Within r2SCAN meta-GGA, Ge incorporated in Si(001) at ε = −4% under Sb exposure with Δμ(Sb) = −0.42 eV is found to have an excess surface free energy per unit area of 0.844 J m-2, a mean surface stress τ of -0.864 N/m, a margin to a phase boundary of 0.52 eV and a seg. energy of -0.0419 eV.

C incorporated in Si(001) at ε = +2.4% under As exposure with Δμ(As) = −0.38 eV was studied in r2SCAN, where its excess surface free energy per unit area equals 0.886 J m-2, its clearing potential Δμ_clear equals -0.921 eV, its mean surface stress τ equals 2.00 N/m and its margin to a phase boundary equals 0.50 eV.